According to SCAN, GeHfMg₂O₆ (R3, No. 146) (ordered R3 structure with 54% unlike-atom pairs) (remark: doubtful: it includes the strain energy of another functional's geometry) has a relative energy taking the R3 atomic ordering with 46% unlike-species pairs as zero of 19.05 meV per atom.
At the DFT-HSE06 level, O₆Si₃Sn (R-3, No. 148) (remark: doubtful: it includes the strain energy of another functional's geometry) shows a relative energy taking the R3 atomic ordering with 46% unlike-species pairs as zero of 31.39 meV per atom.